First-principles data

With r²SCAN, we obtain for the point defect Fe_{Ni} in hexagonal CoPd2Ni in P-6m2 (on 1 of 9 sublattice sites) a substitution energy of -0.51 eV. Calculations on the neutral point defect H_{i} in tetragonal La2Au3ZnGa4 in P-4m2 (30-atom cell, μ_i = μ_i(pure element)) with MACE-MPA-0 (machine-learned potential) yield a defect formation energy of -0.08 eV. With HSE, we obtain for the (010) surface of orthorhombic Sr2GdO4 in Pbam (10.0 Å thick layer) (remark: doubtful) an electron affinity of 3.95 eV. With HSE, we obtain for the (10-10) surface of trigonal Mn2Fe3Al4 in P-3m1 (3.5 Å thick layer) a work function of 4.07 eV. With HSE, we obtain for a (110) film of TiRu2Ge (about 8 Å thick) a work function of 4.25 eV. With PBE0, we obtain for the point defect As_{S} in orthorhombic K2CuVS4 in Fddd (on 1 of 16 sublattice sites) a calculated widest gap near the Fermi level of 1.856 eV, a calculated gap between filled and empty levels of 1.856 eV, a net spin moment of the cell of 1 μB and a largest spin moment on one atom of 0.347 μB. Calculations on UTcC2 in Pnma with LDA yield a density of states within about 0.4 eV of the Fermi level of 1.125 states/eV per atom. Calculations on the point defect Sb_{P} (next to 2 Co, 1 Fe and 1 P) in monoclinic FeCoP4 in P2/m (on 1 of 16 sublattice sites) with r²SCAN+rVV10 yield a density of states within about 0.4 eV of the Fermi level of 0.143 states/eV per atom, a spin polarisation near the Fermi level of 30.09 %, a net spin moment of the cell of 2 μB and a largest spin moment on one atom of 0.866 μB.